First-principles data

(11-20) rhombohedral niobium gallium carbide surface in R-3m, 4.7 Å thick film by HSE06 -> density of states within about 0.2 eV of the Fermi level 0.484 states/eV per atom
(10-10) trigonal Hf3Sc2N4 surface in P-3m1, 11.0 Å thick film by r2SCAN+SOC (remark: doubtful: it includes the strain energy of another functional's geometry) -> surface energy 2.80 J/m2
rhombohedral In4NAs2Sb in R3m, point defect V_In⁰ (next to 3 As and 1 Sb), simulation box of 32 atoms by r2SCAN+SOC -> density of states within about 0.4 eV of the Fermi level 0.278 states/eV per atom
(010) monoclinic Ga2PdY2 surface in C2/m, 6.4 Å thick film by PBEsol -> calculated band gap 0.00 eV
Ti2NbRu6Al3 in P-3m1, (10-10) surface, 11.1 Å film by HSE06 -> calculated band gap 0.00 eV
GaSe2 in P-1, sheet, 1 layer by HISS -> calculated band gap 1.96 eV
monoclinic ordered ZnS0.75Se0.25 in Cm, point defect V_Se⁰ (site 1 of 2), simulation box of 32 atoms by r2SCAN+D3(BJ)-ATM -> calculated widest gap near the Fermi level 1.977 eV, calculated gap between filled and empty levels 1.977 eV
(100) tetragonal ZnHg2CdS4 surface in I-42m, 11.5 Å thick film by r2SCAN+SOC (remark: doubtful: it includes the strain energy of another functional's geometry) -> surface energy 0.69 J/m2